At the EAM (force field) level, TaW5Mo (Fmm2) (-1.5% biaxial strain in the (001) plane) shows an energy relative to the unstrained structure of 12.09 meV per atom and an average in-plane normal stress (+ tensile, − compressive) of -8.253 GPa.
At the MACE-MPA-0 (machine-learned potential) level, Ag1 Cs3 K2 Sb2 (R-3m, rhombohedral) (biaxial ε_∥ = -2.4%, (10-10) plane) shows an energy relative to the unstrained structure of 5.754 meV per atom and an average in-plane normal stress (+ tensile, − compressive) of -0.936 GPa.
At the PET-MAD-S 1.6+D3(BJ) (machine-learned potential) level, ordered Mg0.5Zn0.5Se (P3m1, trigonal) (uniaxial [0001] strain of +4.5%) shows an energy relative to the unstrained structure of 13.00 meV per atom and a uniaxial stress σ (positive in tension) of 3.868 GPa.
At the PBEsol level, Al2 Ir2 Mn1 Pd1 Ti2 (P-4m2, tetragonal) (ε_biax = +2.4% in the (001) plane, all other strains zero) (remark: doubtful) shows an energy relative to the unstrained structure of 21.48 meV per atom.
At the PET-OMAD-S (machine-learned potential) level, Cr1 N4 Ru1 V2 (P3m1, trigonal) (-3.6% strain along [1-100], no Poisson relaxation) shows an energy relative to the unstrained structure of 19.50 meV per atom and a uniaxial stress σ (positive in tension) of -21.61 GPa.
According to PET-MAD-S 1.6 (machine-learned potential), La2 Mg1 O6 Ta1 (R-3, rhombohedral) (biaxial ε_∥ = -1%, (11-20) plane) has an energy relative to the unstrained structure of 2.011 meV per atom and an average in-plane normal stress (+ tensile, − compressive) of -2.619 GPa.
At the PET-OMat-S (machine-learned potential) level, Pt1 Sn1 U1 (P-62m, hexagonal) (uniaxial [1-100] strain of +1%) shows an energy relative to the unstrained structure of 0.507 meV per atom and a uniaxial stress σ (positive in tension) of 0.740 GPa.
According to PBEsol, Nb1 O5 Ta1 (Cm, monoclinic) ([001], [010] shear strain component = +4.5%) has an energy relative to the unstrained structure of 2.218 meV per atom and a shear stress τ of 0.890 GPa.
At the PET-OMAD-S (machine-learned potential) level, Ga1 N1 Zr3 (Cmcm, orthorhombic) (+2% strain along [001], no Poisson relaxation) shows an energy relative to the unstrained structure of 4.936 meV per atom and a uniaxial stress σ (positive in tension) of 4.630 GPa.
At the r²SCAN level, InAlO3 (R3c) (-1% biaxial strain in the (10-10) plane) shows an energy relative to the unstrained structure of 2.200 meV per atom and an average in-plane normal stress (+ tensile, − compressive) of -3.496 GPa.
At the r²SCAN level, S7 Se1 Sn3 Ti1 (R3m, rhombohedral) (uniaxial [0001] strain of +2%) shows an energy relative to the unstrained structure of 2.341 meV per atom and a uniaxial stress σ (positive in tension) of 1.698 GPa.
At the PET-OMat-S (machine-learned potential) level, InGaSb2 (P4/mmm) (+3% uniaxial strain along [110], other dimensions held) shows an energy relative to the unstrained structure of 6.985 meV per atom and a uniaxial stress σ (positive in tension) of 2.603 GPa.
According to MACE-MPA-0 (machine-learned potential), Al5B2P2As5 (R3m) (+3% biaxial strain in the (0001) plane, other dimensions held) has an energy relative to the unstrained structure of 20.90 meV per atom and an average in-plane normal stress (+ tensile, − compressive) of 5.366 GPa.
At the PET-OMat-S (machine-learned potential) level, Hf3TiPt6 (Amm2) (-0.5% biaxial strain in the (001) plane) shows an energy relative to the unstrained structure of 0.900 meV per atom and an average in-plane normal stress (+ tensile, − compressive) of -1.666 GPa.
According to SevenNet-0 (machine-learned potential), Ge3 V1 W4 (I4/mcm, tetragonal) (ε_biax = +1.5% in the (001) plane, all other strains zero) has an energy relative to the unstrained structure of 9.595 meV per atom and an average in-plane normal stress (+ tensile, − compressive) of 6.451 GPa.
According to MACE-MPA-0 (machine-learned potential), C4 Cr2 Mo1 Ta1 (Pmm2, orthorhombic) (uniaxial [010] strain of +0.75%) has an energy relative to the unstrained structure of 0.841 meV per atom and a uniaxial stress σ (positive in tension) of 3.688 GPa.